DFT results

Pb(VO)2(PO4)2 in P21/c / r²SCAN+U / E_form: -2.41 eV atom⁻¹
Ga5Rh6Sn in Cmmm, no. 65 / r2SCAN / E_form: -0.63 eV atom⁻¹
Ac2K3NpTe6 in C2/m, no. 12 / r²SCAN+rVV10 / E_form: -1.65 eV atom⁻¹
Ba2Bi2Ca2Se in I4/mmm, no. 139 / r²SCAN+rVV10 / E_form: -1.46 eV atom⁻¹
Ga2In4Sr in Cmmm, no. 65 / r2SCAN / E_form: -0.24 eV atom⁻¹
IrLa2Ru3 in R-3m, no. 166 / r2SCAN / E_form: -0.29 eV atom⁻¹
CsAg2TcCl8 in P-1 / r²SCAN+rVV10 / E_form: -1.11 eV atom⁻¹
Ta5Ru in C2/m / r2SCAN / E_form: -0.23 eV atom⁻¹
AsCsRb2 in P63/mmc, no. 194 / r²SCAN+rVV10 / E_form: -0.40 eV atom⁻¹
CrNb2Te6 in P-1, no. 2 / r²SCAN+rVV10 / E_form: -0.45 eV atom⁻¹
CdCl6RhTl in P312, no. 149 / r²SCAN+rVV10 / E_form: -1.14 eV atom⁻¹
GaRuZr in P-62m, no. 189 / r2SCAN / E_form: -0.65 eV atom⁻¹